Calculated properties

HSE06 gives the (100) face of LaYBi [No. 129] (9.2 Å film) (remark: doubtful: it includes the strain energy of another functional's geometry) a surface energy of 0.94 J/m².
r2SCAN gives the (100) face of NbVB [No. 139] (4.9 Å film) a surface energy of 3.39 J/m².
r2SCAN predicts that the (11-20) face of InAuSb2 [No. 156] (4.3 Å film) has a surface energy of 0.37 J/m².
BEEF-vdW gives the (110) face of MnFe4PtNi4 [No. 99] (7.2 Å film) (remark: doubtful: it includes the strain energy of another functional's geometry) a surface energy of 1.93 J/m².